Calculated properties

Calculations on AgLiHgSiSe4 (No. 82) with HSE06 yield a wavenumber of the lowest-lying optical phonon at the Brillouin zone centre (negative if imaginary) of 31.54 cm-1.

With LDA, we obtain for Y2AgGe (Amm2) an electronic density of states near the Fermi level (within about 0.2 eV) of 0.752 states/eV per atom and an avg. Fermi velocity vF of 2.618 10⁵ m/s.

Calculations on Al2PSb (No. 160) (at 4 GPa) with r2SCAN yield a wavenumber of the lowest-lying optical phonon at the Brillouin zone centre (negative if imaginary) of 72.96 cm-1 and a phonon thermal conductivity perpendicular to the c-axis at 300 K of 46.01 W m⁻¹ K⁻¹.

Calculations on SrCaS2 (No. 166) with vdW-DF-cx yield a computed energy gap of 2.33 eV.

Calculations on SnSi3Ge4 (No. 156) with PET-OMat-S (machine-learned potential) (remark: metallic, and in good metals electrons carry most of the heat; the lattice part leaves out scattering by electrons, so may be too high) yield a lattice thermal conductivity at 300 K, averaged over x, y and z of 21.07 W m⁻¹ K⁻¹, a phonon thermal conductivity perpendicular to the c-axis at 300 K of 25.81 W m⁻¹ K⁻¹, a c-axis κ_lat at 300 K of 11.59 W m⁻¹ K⁻¹ and a κl,avg (300 K, no isotope scattering) of 23.48 W m⁻¹ K⁻¹.

With HSE06, we obtain for A15 tungsten ((001) biaxial strain, ε∥ = +1.5%, ε⊥ = 0) an electronic density of states near the Fermi level (within about 0.2 eV) of 0.262 states/eV per atom, an E(ε) − E(0) of 17.42 meV/atom and a mean biaxial stress (tension positive) of 11.26 GPa.

Calculations on ZrRuGa (No. 189) with LDA yield a computed energy gap of 0.00 eV.

With mTASK, we obtain for SnGeO4 (No. 65) a computed smallest direct gap of 2.671 eV.

With rev-vdW-DF2, we obtain for Ti2Pt (I4/mmm) (remark: without LO-TO splitting) a highest phonon wavenumber at q = 0 (without LO–TO splitting) of 325 cm-1.

Calculations on KPtO6I (No. 149) ((11-20) biaxial strain, ε∥ = +1.5%, ε⊥ = 0) with PBEsol yield a static dielectric constant of 7.7.

Calculations on Ag4TiTe4 (No. 121) ((110) biaxial strain, ε∥ = -4.5%, ε⊥ = 0) with BLYP yield an E(ε) − E(0) of 31.48 meV/atom and a mean biaxial stress (tension positive) of -3.830 GPa.

Calculations on Tl3InP2Bi2 (No. 5) with TASK yield an electronic density of states near the Fermi level (within about 0.4 eV) of 0.084 states/eV per atom.

With HSE06, we obtain for La2Co2NiPtAs4 (C222) (remark: doubtful) a highest Γ-point phonon frequency of the simulation cell of 226.2 cm-1.

Calculations on β-Ti3Au (Pm-3n) with HISS yield an electronic density of states near the Fermi level (within about 0.2 eV) of 0.649 states/eV per atom.

Calculations on Rb2Cu2HfS4 (No. 21) (uniaxial ε_[001] = +3%, ε⊥ = 0) with HSEsol yield a wavenumber of the lowest-lying optical phonon at the Brillouin zone centre (negative if imaginary) of 45.58 cm-1.

With PBEsol, we obtain for CaCoF6 (No. 166) (remark: doubtful) a wavenumber of the lowest-lying optical phonon at the Brillouin zone centre (negative if imaginary) of -39.38 cm-1.

Calculations on HfIn3N4 (Pm-3m) with HSE06 yield an electronic density of states near the Fermi level (within about 0.2 eV) of 0.243 states/eV per atom.

With PBEsol+DMFT, we obtain for Sc2NbZn (No. 123) ((100) plane strained biaxially by -2.4%) a largest lasting magnetic moment of any d shell in the paramagnetic regime of 0.147 μB, a largest instantaneous d-shell magnetic moment of 1.796 μB and a m*/m_band of 1.051.

Calculations on cubic calcium fluoride (-1.5% uniaxial strain parallel to [111]) with PBEsol yield an E(ε) − E(0) of 1.017 meV/atom and a longitudinal stress in uniaxial tension (+) or compression (−) of -1.383 GPa.

Calculations on BiTaSe4 (No. 88) with PBEsol yield a formation energy of -0.32 eV atom⁻¹.

Calculations on LaLiSTe (R-3m) (+1.5% biaxial strain in the (10-10) plane, other dimensions held) with PBEsol yield an E(ε) − E(0) of 3.588 meV/atom and a mean biaxial stress (tension positive) of 1.389 GPa.

Calculations on In2Al3N5 (No. 160) (at 20 GPa) with HSE06 yield a computed energy gap of 2.33 eV.

With r2SCAN+SOC, we obtain for IrAl (No. 123) an electronic density of states near the Fermi level (within about 0.4 eV) of 0.304 states/eV per atom.

With HSE06, we obtain for V2Ir3Mg (No. 123) a computed energy gap of 0.00 eV.

Calculations on HfV2O (No. 65) with r2SCAN+SOC yield a magnetization M of 0.25 μB/atom.

Calculations on AgSO3 (silver dithionate) (No. 11) with r2SCAN (remark: without LO-TO splitting) yield a highest phonon wavenumber at q = 0 (without LO–TO splitting) of 1151 cm-1.

Calculations on WIr4Al5 (P4/mmm) with PBEsol yield a compression modulus of 235 GPa.

Calculations on NiGeSb (No. 166) with r2SCAN yield a ρλ figure of merit for c-axis transport of 26.08 10⁻¹⁶ Ω m².

With PET-OMAD-S (machine-learned potential), we obtain for Sc3Pd2Zn3 (P-62m) a polycrystalline shear modulus in the Voigt-Reuss-Hill approximation of 35.19 GPa, an aggregate Young's modulus Y (VRH) of 93.67 GPa, an elastic constant C11 of 138.7 GPa, an elastic constant C12 of 66.63 GPa, an elastic constant C13 of 77.60 GPa and an elastic constant C33 of 111.6 GPa.

Calculations on V2Pt3Zn (No. 123) (-1.5% uniaxial strain parallel to [001]) with HSE06 yield a wavenumber of the lowest-lying optical phonon at the Brillouin zone centre (negative if imaginary) of 71.49 cm-1.

With r2SCAN, we obtain for In4Al3As2P5 (No. 160) a ρ_calc of 4.150 g/cm^3, a ⟨dNN⟩ of 2.471 Å, an a of 4.083 Å, a lattice parameter c of 70.27 Å and an average distance from the P site to its 4 nearest neighbors of 2.494 Å.

With r2SCAN+D3(BJ)-ATM, we obtain for Ge2SiC (No. 25) ((001) plane strained biaxially by +1.5%) an electronic density of states near the Fermi level (within about 0.2 eV) of 0.196 states/eV per atom and an avg. Fermi velocity vF of 9.342 10⁵ m/s.